NbZrHfS6 [P3m1], +2.4% equibiaxial strain in (0001) by r²SCAN => theoretical band gap Eg 0.00 eV
wurtzite mercury selenide, keeping the CdSe lattice by HSEsol => theoretical band gap Eg 0.00 eV; vs experiment: unstrained HgSe (F-43m): band gap 0.0 eV (zero-gap material)
NbTa3Ge4 [Pmmm] by GGA-PBEsol => theoretical band gap Eg 0.00 eV
InAlAsSb [Pmm2] by HSE06 => theoretical band gap Eg 0.54 eV
silver tantalate [Pm-3m], -2% equibiaxial strain in (001) by HSE06@PBE => theoretical band gap Eg 3.40 eV
ScK3F2Cl4 [I4/mmm] by GGA-PBE => theoretical band gap Eg 4.26 eV
Al2AsSb [R3m] by GW (G0W0 from PBE) => theoretical band gap Eg 1.15 eV
TiSi2O6 [C222] by HSE06 => theoretical band gap Eg 5.96 eV